First-principles data

We ran DFT-r2SCAN on VInSn$_4$ intermetallic in P4/mcc and found that its shortest V–Sn bond length is 2.83 Å and its nearest-neighbour In–In distance is 2.92 Å.

We ran DFT-r2SCAN on Sc12TiIn3 in P4/mmm and found that its nearest-neighbour Sc–Sc distance is 3.17 Å, its shortest Sc–In bond length is 3.19 Å and its shortest Sc–Ti bond length is 3.19 Å.

We ran DFT-r2SCAN on the titanium vanadium carbide TiV$_2$C$_2$ in R$\bar{3}$m and found that its shortest V–C bond length is 2.01 Å and its shortest Ti–C bond length is 2.16 Å.

We ran r²SCAN+rVV10 on Ra2USe4 in Pbam and found that its shortest U–Se bond length is 2.77 Å and its shortest Ra–Se bond length is 3.29 Å.